Formula & Symmetry & Functional & Mean distance from the Mg site to its 4 nearest neighbours [Å] \\
\hline
Mg₂Cd₃Se₄Te & #8 & PBE & 2.650 \\
Mg₂PbSeTe₂ & #8 & r2SCAN & 2.753 \\